CoPd2Te4 (C2/m); r²SCAN; elastic constant (C46): 2.4 GPa
Sc4Ni2PtAu (R-3m); r²SCAN; elastic constant (C14): -1.6 GPa
Mn4AsP3 (Pmm2); r²SCAN; elastic constant (C12): 42.9 GPa; elastic constant (C22): 143 GPa
Sr4CoIr3O12 (P-1); r2SCAN+U; elastic constant (C26): -1.7 GPa
Cr3MnAl2 (P4mm); r²SCAN; elastic constant (C13): 43.6 GPa; elastic constant (C33): 171 GPa
Ba2NiAs2 (C2/m); r2SCAN+rVV10; elastic constant (C15): 0.8 GPa; elastic constant (C25): 1.8 GPa
FeAuO (Cm); r²SCAN; elastic constant (C46): 3.3 GPa
Ni5SbP (P4/mmm); r²SCAN; elastic constant (C11): 281 GPa; elastic constant (C12): 146 GPa; elastic constant (C13): 151 GPa; elastic constant (C33): 273 GPa; elastic constant (C44): 70.7 GPa; elastic constant (C66): 61.6 GPa
W2Co3Si (P63/mmc); r²SCAN; elastic constant (C13): 184 GPa
ZrAu2Zn6 (C2/m); r²SCAN; elastic constant (C25): 2.1 GPa
BaPd2BiAs (P21/m); r²SCAN; elastic constant (C12): 47.1 GPa; elastic constant (C22): 121 GPa
HfCo2Pd (P4/mmm); r²SCAN; elastic constant (C66): 75.1 GPa
La4IrTe3 (Cmmm); r2SCAN+rVV10; elastic constant (C55): 53.7 GPa
La3Au2As4 (C2/m); r2SCAN+rVV10; elastic constant (C22): 125 GPa; elastic constant (C23): 38.9 GPa
Y2ScIn (P4/mmm); r²SCAN; elastic constant (C66): 20.5 GPa
CrMnCo2 (P4/mmm); r²SCAN; elastic constant (C11): 190 GPa; elastic constant (C12): 167 GPa; elastic constant (C13): 95.6 GPa; elastic constant (C33): 189 GPa; elastic constant (C44): 132 GPa; elastic constant (C66): 125 GPa